First-principles data

With DFT-r2SCAN, we obtain for an O vacancy with added 2 H near the interface of amorphous La2O3 on amorphous SiO2 (6.0 Å into the amorphous SiO2 from interface 1) (remark: one site in one model; a metastable level in HSE06; the passivant doesn't stay bonded at the defect; the defect moves or rebonds away from this site; includes a wider rearrangement of the stack; its rebonding leaves an atom further out short of a bond; an unsure charge correction; the same calculation in HSE06 missed its lab check) a (+4/+3) charge transition level above the a-La2O3 VBM of 0.41 eV.